Calculated properties

crystal  functional  remark  200 °C forward rate constant per site at unit coverages, log10(k/s⁻¹)  300 °C forward rate constant per site at unit coverages, log10(k/s⁻¹)  400 °C forward rate constant per site at unit coverages, log10(k/s⁻¹)  common logarithm of the rate constant of the back reaction in s⁻¹ per site, at 300 °C and unit coverages
elementary step cyclo[C(CH2CH3)CCHCHCH]* + O* -> cyclo[C(CHCH3)CCHCHCH]* + OH* on the Ru(10-15) surface  harmonic transition-state theory on rev-vdW-DF2  this method missed its lab check on barriers  1.4  3.5  4.9  3.8